Relaxed structures from a DFT study of the As vacancy at the Ga core of the perfect 60° dislocation in GaAs (F-43m)

They can include metastable forms and reference structures, such as a clean host or a free molecule. Learned potentials proposed many of the starting structures, and made any amorphous part.

The defect in the dipole's cell (As287Ga288, charge -2, net moment 0.9 μB), relaxed in r2SCAN:
575
Lattice="18.9511 -19.7375 -0.8986 22.6495 19.7375 0.508 0 0 16.0337" pbc="T T T"
As 24.869 -0.387 -0.203
Ga 27.103 0.543 -0.198
As 23.04 -3.684 0.016
Ga 18.338 -2.88 0.001
Ga 25.35 -2.826 0.023
Ga 23.192 -6.15 0.142
As 16.101 -3.757 0.085
As 20.63 -16.863 0.201
Ga 23.013 -16.027 0.201
As 23.186 -13.558 0.23
As 25.608 -10.269 0.229
Ga 20.928 -9.445 0.217
As 20.883 -6.981 0.161
As 27.962 -6.903 0.208
Ga 16.261 -6.201 0.219
As 30.341 -3.409 0.186
Ga 16.081 -16.04 0.26
As 16.264 -13.584 0.314
Ga 25.552 -12.761 0.251
Ga 18.57 -12.743 0.256
As 18.623 -10.284 0.259
Ga 27.954 -9.425 0.275
Ga 30.3 -5.963 0.281
Ga 14.045 -9.502 0.375
As 14.004 -7.073 0.381
Ga 11.644 -3.02 0.412
As 11.136 -0.646 0.382
As 11.758 -10.326 0.494
Ga 32.862 -2.712 0.485
Ga 9.474 -6.374 0.615
As 7.162 -7.056 0.722
As 9.47 -3.991 0.74
As 40.413 -0.437 0.655
As 33.418 -0.285 0.729
Ga 35.839 0.445 0.686
Ga 31.663 3.868 0.735
As 36.413 2.871 0.83
Ga 5.167 -2.861 0.873
Ga 34.394 6.992 0.931
Ga 1.183 0.437 1.041
As 32.083 6.274 1.011
As 5.703 -0.443 1.067
Ga 8.129 0.33 1.066
As 8.819 2.742 1.136
Ga 29.817 10.272 1.159
Ga 11.361 3.453 1.278
As 11.318 6.006 1.258
Ga 13.655 6.929 1.341
Ga 27.618 7.013 1.251
As 27.542 9.448 1.27
As 13.66 9.451 1.284
Ga 25.337 13.576 1.343
As 18.417 6.151 1.426
As 25.344 6.175 1.381
Ga 20.726 6.978 1.424
As 20.677 9.44 1.389
Ga 16.006 10.278 1.359
Ga 22.983 10.274 1.364
As 23.031 12.732 1.383
As 16.065 12.765 1.357
Ga 18.425 13.561 1.399
As 25.503 16.031 1.417
As 16.268 2.836 1.482
As 23.274 2.866 1.538
Ga 18.576 3.684 1.518
Ga 25.536 3.726 1.48
As 18.617 16.024 1.452
Ga 20.989 16.862 1.463
As 14.449 -0.543 1.554
Ga 16.68 0.386 1.68
As 21.374 -0.435 1.764
As 28.394 -0.175 1.815
Ga 23.634 0.423 1.755
As 19.525 -3.713 2.025
Ga 21.803 -2.876 1.989
As 26.651 -3.58 2.067
Ga 14.931 -2.932 2.071
Ga 29.002 -2.627 2.118
As 17.173 -16.886 2.242
Ga 19.514 -16.026 2.212
Ga 22.036 -12.729 2.233
As 22.098 -10.259 2.223
Ga 24.431 -9.432 2.222
As 17.421 -7.012 2.222
As 24.408 -6.949 2.16
Ga 19.699 -6.168 2.155
Ga 26.739 -6.078 2.185
Ga 30.032 1.634 2.235
As 19.703 -13.565 2.251
Ga 15.164 -12.726 2.326
As 29.121 -10.31 2.297
Ga 17.476 -9.459 2.266
As 31.477 -6.873 2.312
As 15.191 -10.293 2.363
Ga 12.862 -6.278 2.403
As 12.748 -3.862 2.393
Ga 10.621 -9.55 2.524
Ga 33.854 -6.104 2.454
As 34.005 -3.622 2.495
As 10.607 -7.146 2.588
Ga 36.437 -2.858 2.56
As 36.937 -0.426 2.663
Ga 39.322 0.416 2.663
Ga 32.347 0.845 2.672
Ga 6.075 -6.214 2.75
Ga 8.46 -3.098 2.787
As 32.945 3.2 2.788
Ga 35.291 3.831 2.78
As 6.158 -3.781 2.851
As 35.518 6.234 2.922
As 2.264 -0.421 3.037
Ga 30.975 7.051 3.047
As 9.045 -0.73 3.092
Ga 4.641 0.433 3.069
As 5.197 2.862 3.099
Ga 7.649 3.62 3.136
As 30.953 9.466 3.13
Ga 28.831 3.603 3.172
As 7.76 6.114 3.16
As 28.758 6.089 3.186
Ga 10.141 6.897 3.24
As 12.678 2.706 3.32
Ga 12.49 10.334 3.267
Ga 26.412 10.279 3.28
As 26.433 12.721 3.327
Ga 13.15 0.235 3.439
Ga 14.999 3.637 3.443
As 14.886 6.124 3.37
As 21.898 6.155 3.434
Ga 17.215 6.966 3.416
Ga 24.181 6.994 3.379
As 17.185 9.444 3.372
As 24.124 9.446 3.359
Ga 19.515 10.262 3.391
As 19.574 12.728 3.4
Ga 21.904 13.56 3.396
Ga 24.43 16.882 3.436
As 19.793 2.859 3.545
As 26.565 2.906 3.541
Ga 22.077 3.699 3.523
As 22.096 16.019 3.455
As 17.905 -0.444 3.731
Ga 20.168 0.41 3.729
Ga 27.016 0.49 3.727
As 24.805 -0.446 3.806
As 23.017 -3.713 4.022
Ga 18.339 -2.879 4.008
Ga 25.323 -2.868 4.027
Ga 23.18 -6.171 4.148
As 16.101 -3.753 4.093
As 20.631 -16.865 4.203
Ga 16.036 -16.04 4.227
Ga 23.013 -16.026 4.205
As 23.185 -13.558 4.236
As 25.608 -10.268 4.236
Ga 20.921 -9.455 4.224
As 20.872 -6.995 4.167
As 27.961 -6.902 4.213
Ga 16.265 -6.195 4.227
As 30.338 -3.405 4.191
As 16.254 -13.587 4.314
Ga 25.551 -12.761 4.257
Ga 18.562 -12.748 4.26
As 18.615 -10.29 4.264
Ga 27.954 -9.424 4.279
Ga 30.3 -5.96 4.281
Ga 14.059 -9.485 4.385
As 14.009 -7.061 4.391
Ga 11.643 -3.026 4.418
As 11.136 -0.651 4.39
As 11.776 -10.293 4.511
Ga 32.855 -2.685 4.479
Ga 9.471 -6.383 4.62
As 33.388 -0.239 4.634
Ga 35.821 0.461 4.647
As 7.161 -7.072 4.723
As 9.47 -3.998 4.746
As 40.413 -0.439 4.653
As 36.343 2.891 4.76
Ga 5.168 -2.861 4.88
Ga 1.184 0.435 5.044
Ga 32.075 3.958 4.97
Ga 34.42 7.038 4.957
As 5.703 -0.444 5.074
Ga 8.129 0.331 5.074
As 8.821 2.743 5.144
As 32.112 6.352 5.056
Ga 27.604 6.973 5.199
As 27.54 9.42 5.247
Ga 29.814 10.252 5.155
As 29.847 3.13 5.322
Ga 11.365 3.454 5.287
As 11.32 6.006 5.266
Ga 13.658 6.929 5.35
As 13.661 9.451 5.291
Ga 25.337 13.576 5.345
As 18.417 6.151 5.435
As 25.321 6.178 5.388
Ga 20.725 6.977 5.433
As 20.678 9.439 5.396
Ga 16.007 10.277 5.366
Ga 22.984 10.273 5.368
As 23.032 12.731 5.39
As 16.065 12.766 5.361
Ga 18.426 13.56 5.405
As 25.504 16.03 5.423
As 16.268 2.836 5.491
Ga 18.575 3.685 5.525
Ga 25.43 3.738 5.51
As 18.618 16.024 5.455
Ga 20.99 16.861 5.468
As 14.45 -0.54 5.563
As 23.201 2.853 5.57
Ga 16.681 0.387 5.689
As 21.362 -0.445 5.777
As 28.261 -0.35 5.804
Ga 23.619 0.414 5.769
As 19.52 -3.719 6.034
Ga 21.797 -2.884 5.998
As 26.606 -3.654 6.073
Ga 14.933 -2.927 6.08
Ga 28.95 -2.746 6.135
As 17.15 -16.879 6.218
Ga 19.499 -16.029 6.203
Ga 22.03 -12.738 6.24
As 22.088 -10.271 6.23
Ga 24.42 -9.452 6.23
As 17.418 -7.016 6.23
As 24.388 -6.978 6.168
Ga 19.697 -6.173 6.164
Ga 26.716 -6.129 6.196
Ga 30.249 0.909 6.151
As 19.697 -13.569 6.256
Ga 15.168 -12.734 6.338
As 29.12 -10.309 6.303
Ga 17.478 -9.463 6.275
As 31.477 -6.872 6.315
As 15.194 -10.299 6.372
Ga 12.869 -6.266 6.414
As 12.751 -3.853 6.403
Ga 10.635 -9.524 6.54
Ga 33.853 -6.098 6.452
As 34.009 -3.611 6.482
As 10.613 -7.125 6.6
Ga 36.441 -2.848 6.558
As 36.932 -0.412 6.634
Ga 39.318 0.422 6.654
Ga 6.078 -6.22 6.752
Ga 8.462 -3.099 6.793
Ga 32.563 0.708 6.777
Ga 35.435 3.781 6.841
As 6.16 -3.785 6.856
As 33.151 3.075 6.933
As 35.529 6.206 6.933
As 2.263 -0.421 7.043
As 9.046 -0.73 7.099
Ga 4.639 0.435 7.075
As 5.195 2.863 7.105
Ga 7.647 3.621 7.142
Ga 30.993 7.111 7.09
As 30.963 9.514 7.147
As 7.759 6.114 7.167
Ga 10.14 6.898 7.247
As 12.684 2.71 7.332
Ga 28.733 3.923 7.311
As 28.71 6.323 7.257
Ga 12.49 10.334 7.272
Ga 26.413 10.269 7.269
As 26.435 12.715 7.325
Ga 13.153 0.239 7.449
As 14.889 6.125 7.38
As 21.895 6.155 7.447
Ga 17.22 6.966 7.427
Ga 24.177 7.002 7.395
As 17.188 9.444 7.38
As 24.121 9.45 7.369
Ga 19.519 10.261 7.402
As 19.576 12.728 7.408
Ga 21.905 13.559 7.404
Ga 24.431 16.88 7.443
As 26.582 2.909 7.517
Ga 15.008 3.639 7.457
As 22.096 16.019 7.462
As 19.771 2.855 7.567
Ga 22.043 3.699 7.555
As 17.901 -0.446 7.742
Ga 20.163 0.407 7.742
As 24.82 -0.435 7.814
Ga 27.046 0.49 7.767
As 23.016 -3.71 8.032
Ga 18.338 -2.881 8.018
Ga 25.323 -2.871 8.035
As 16.101 -3.754 8.102
As 20.618 -16.863 8.203
Ga 23.004 -16.029 8.21
As 23.181 -13.562 8.244
As 25.604 -10.276 8.245
Ga 20.924 -9.454 8.233
As 20.873 -6.993 8.177
As 27.958 -6.918 8.224
Ga 16.267 -6.195 8.236
Ga 23.18 -6.172 8.157
As 30.34 -3.43 8.201
Ga 16.113 -16.038 8.258
As 16.27 -13.583 8.326
Ga 25.548 -12.767 8.266
Ga 18.572 -12.744 8.27
As 18.62 -10.287 8.274
Ga 27.952 -9.435 8.29
Ga 30.301 -5.979 8.294
Ga 14.066 -9.483 8.393
As 14.011 -7.06 8.4
Ga 11.646 -3.018 8.429
As 11.136 -0.644 8.399
As 11.784 -10.293 8.518
Ga 32.88 -2.739 8.498
Ga 9.475 -6.369 8.632
As 7.164 -7.051 8.738
As 40.408 -0.431 8.652
As 33.531 -0.328 8.722
Ga 35.922 0.439 8.681
As 9.472 -3.987 8.758
As 36.461 2.865 8.816
Ga 5.167 -2.86 8.884
Ga 1.179 0.436 9.048
Ga 32.135 3.96 8.981
Ga 34.44 7.036 8.962
As 5.7 -0.442 9.081
Ga 8.127 0.331 9.08
As 32.13 6.351 9.066
As 8.818 2.743 9.151
Ga 29.819 10.277 9.176
As 29.903 3.123 9.252
Ga 11.363 3.455 9.294
As 11.318 6.007 9.273
Ga 27.561 7.09 9.275
As 13.661 9.452 9.298
As 27.524 9.504 9.285
As 18.422 6.152 9.45
As 25.321 6.183 9.403
Ga 13.657 6.93 9.358
As 20.682 9.44 9.409
Ga 16.006 10.28 9.371
Ga 22.988 10.274 9.385
As 23.033 12.732 9.401
As 16.064 12.77 9.363
Ga 18.425 13.565 9.41
Ga 25.341 13.568 9.352
As 25.505 16.026 9.429
As 16.277 2.84 9.512
Ga 25.453 3.736 9.517
Ga 20.732 6.977 9.45
As 18.617 16.03 9.457
Ga 20.99 16.866 9.473
As 14.452 -0.537 9.573
As 23.219 2.857 9.579
Ga 18.588 3.687 9.558
Ga 16.684 0.39 9.702
As 21.368 -0.441 9.786
As 28.274 -0.356 9.823
Ga 23.626 0.415 9.78
As 19.522 -3.716 10.044
Ga 21.799 -2.881 10.008
As 26.608 -3.654 10.081
Ga 14.936 -2.924 10.09
Ga 28.955 -2.762 10.141
Ga 30.28 0.889 10.085
Ga 19.522 -16.028 10.226
As 22.09 -10.27 10.24
Ga 24.421 -9.452 10.24
As 17.421 -7.014 10.24
As 24.389 -6.977 10.178
Ga 19.699 -6.17 10.174
Ga 26.717 -6.131 10.204
As 17.188 -16.884 10.256
As 19.704 -13.568 10.268
Ga 15.177 -12.733 10.348
Ga 22.033 -12.736 10.25
As 29.119 -10.315 10.314
Ga 17.482 -9.461 10.285
As 31.477 -6.883 10.328
As 15.199 -10.297 10.381
Ga 12.873 -6.263 10.423
As 12.753 -3.85 10.412
Ga 10.641 -9.521 10.547
Ga 33.857 -6.121 10.468
As 34.022 -3.643 10.508
As 10.617 -7.122 10.608
Ga 36.453 -2.863 10.575
As 36.981 -0.434 10.677
Ga 39.35 0.417 10.678
Ga 6.075 -6.203 10.764
Ga 8.46 -3.092 10.804
Ga 32.589 0.711 10.759
Ga 35.474 3.782 10.847
As 6.157 -3.772 10.866
As 33.194 3.069 10.932
As 35.54 6.207 10.943
As 9.045 -0.724 11.108
As 2.255 -0.419 11.05
Ga 4.635 0.433 11.083
As 5.188 2.861 11.112
Ga 31.009 7.107 11.105
Ga 7.643 3.618 11.15
As 7.756 6.111 11.177
As 30.971 9.512 11.155
As 12.678 2.711 11.339
Ga 28.776 3.923 11.262
As 28.724 6.326 11.253
Ga 10.138 6.894 11.256
Ga 12.489 10.327 11.283
Ga 26.406 10.296 11.317
As 14.886 6.127 11.388
Ga 17.217 6.971 11.435
Ga 24.188 6.994 11.42
As 17.185 9.449 11.387
As 24.126 9.447 11.386
Ga 19.516 10.267 11.409
As 19.573 12.734 11.415
As 26.431 12.735 11.35
Ga 21.904 13.566 11.413
Ga 24.43 16.88 11.45
Ga 13.151 0.241 11.456
As 26.626 2.914 11.522
Ga 14.999 3.641 11.464
As 21.907 6.155 11.466
As 22.093 16.025 11.469
As 19.825 2.866 11.594
Ga 22.12 3.701 11.602
As 17.912 -0.437 11.752
As 24.829 -0.429 11.821
Ga 20.177 0.415 11.756
Ga 27.058 0.491 11.788
As 23.02 -3.705 12.041
Ga 18.344 -2.874 12.028
Ga 25.328 -2.865 12.045
As 16.106 -3.749 12.111
As 20.63 -16.865 12.226
Ga 23.011 -16.029 12.225
Ga 20.925 -9.452 12.243
As 20.874 -6.99 12.186
As 27.959 -6.916 12.233
Ga 16.27 -6.191 12.245
Ga 23.182 -6.167 12.167
As 30.343 -3.432 12.209
Ga 16.108 -16.04 12.278
As 16.271 -13.584 12.339
As 23.184 -13.561 12.255
Ga 25.55 -12.765 12.276
Ga 18.573 -12.744 12.281
As 18.621 -10.286 12.285
As 25.605 -10.274 12.254
Ga 27.953 -9.433 12.299
Ga 30.302 -5.98 12.303
Ga 14.068 -9.482 12.401
As 14.015 -7.058 12.409
Ga 11.646 -3.016 12.437
As 11.136 -0.642 12.408
As 11.787 -10.293 12.524
Ga 32.883 -2.742 12.505
Ga 9.476 -6.368 12.639
As 7.163 -7.042 12.741
As 40.413 -0.434 12.684
As 33.525 -0.331 12.719
Ga 35.918 0.438 12.691
As 9.472 -3.985 12.765
As 36.451 2.864 12.843
Ga 5.166 -2.858 12.898
Ga 32.165 3.929 12.967
Ga 34.431 7.034 12.966
As 5.699 -0.441 13.091
Ga 8.126 0.331 13.09
Ga 1.184 0.435 13.067
As 32.13 6.336 13.08
As 8.816 2.743 13.16
As 29.924 3.135 13.221
Ga 29.818 10.289 13.176
Ga 11.359 3.454 13.303
As 11.317 6.006 13.283
Ga 27.601 7.046 13.301
As 13.66 9.451 13.31
As 27.542 9.475 13.302
As 25.352 6.177 13.424
Ga 13.655 6.93 13.367
As 20.677 9.444 13.416
Ga 16.006 10.277 13.385
Ga 22.983 10.277 13.393
As 23.03 12.736 13.409
As 16.065 12.764 13.382
Ga 18.426 13.561 13.424
Ga 25.336 13.58 13.372
As 25.501 16.034 13.443
As 16.27 2.84 13.511
As 18.419 6.154 13.455
Ga 20.728 6.981 13.458
As 18.62 16.025 13.479
Ga 20.992 16.865 13.488
As 14.451 -0.536 13.579
As 23.358 2.884 13.63
Ga 18.578 3.687 13.551
Ga 25.651 3.743 13.617
Ga 16.683 0.39 13.707
As 21.39 -0.423 13.796
As 28.268 -0.348 13.838
Ga 23.654 0.435 13.797
Ga 21.811 -2.866 14.019
Ga 30.281 0.898 14.017
As 19.532 -3.707 14.053
As 26.613 -3.645 14.091
Ga 14.936 -2.924 14.097
Ga 28.958 -2.747 14.143
Ga 19.516 -16.028 14.24
As 22.092 -10.267 14.249
Ga 24.422 -9.447 14.248
As 17.424 -7.011 14.249
As 24.392 -6.971 14.187
Ga 19.703 -6.163 14.183
Ga 26.718 -6.122 14.212
As 17.176 -16.883 14.277
As 19.703 -13.568 14.279
Ga 22.034 -12.735 14.26
As 29.12 -10.31 14.324
Ga 17.48 -9.459 14.295
As 31.477 -6.874 14.341
Ga 15.171 -12.734 14.357
As 15.195 -10.298 14.391
Ga 12.875 -6.26 14.43
As 12.754 -3.848 14.42
Ga 10.648 -9.512 14.55
Ga 33.856 -6.109 14.482
As 34.014 -3.628 14.527
As 10.62 -7.115 14.615
Ga 36.444 -2.855 14.589
As 36.942 -0.422 14.71
Ga 39.325 0.419 14.698
Ga 32.567 0.712 14.744
Ga 6.076 -6.212 14.776
Ga 8.46 -3.096 14.813
As 6.158 -3.779 14.876
Ga 35.438 3.782 14.87
As 35.532 6.204 14.946
As 33.157 3.062 14.96
As 9.044 -0.728 15.117
As 2.262 -0.419 15.065
Ga 4.64 0.434 15.096
As 5.195 2.862 15.126
Ga 30.997 7.164 15.103
Ga 7.646 3.62 15.162
As 7.759 6.114 15.187
As 30.974 9.553 15.155
As 12.677 2.708 15.346
As 28.774 6.251 15.269
Ga 10.14 6.897 15.266
Ga 12.49 10.333 15.294
Ga 26.412 10.281 15.322
As 14.885 6.125 15.396
Ga 17.215 6.968 15.442
Ga 24.189 6.998 15.422
As 17.185 9.445 15.398
As 24.124 9.449 15.388
Ga 19.515 10.264 15.418
As 19.574 12.73 15.426
As 26.433 12.724 15.358
Ga 21.903 13.563 15.423
Ga 13.151 0.238 15.464
Ga 14.998 3.639 15.47
Ga 29.328 3.856 15.546
As 21.904 6.155 15.464
As 22.095 16.021 15.482
Ga 24.43 16.884 15.464
As 19.799 2.86 15.576
As 26.962 2.989 15.64
Ga 22.084 3.697 15.566
As 17.906 -0.444 15.756
Ga 20.17 0.412 15.756
